bare monoclinic ZrO2(-111), surface Zr atom (bonded to 6 O, and to N of the adsorbate; 1.3 Å below the adsorbate-free surface's top heavy atom; one of 2 alike) beside reacted SiMe3(NHSiMe3) (split into C3H9Si (on O) and C3H10NSi (on Zr)), coverage 0.75 per nm²
functional: r2SCAN ΔSCF on r2SCAN+rVV10 geometries
remark: its lab check passed, but had no case like this; other products may be lower; less sure for a transition metal in a compound
zirconium 3d5/2 core-electron binding energy shift (ΔCEBE) from the same level in the substrate: -0.05 eV
initial-state Zr 3d5/2 chemical shift referenced to the substrate signal: -0.01 eV
Zr 3d5/2 core-level shift from the substrate line (final-state part only): -0.04 eV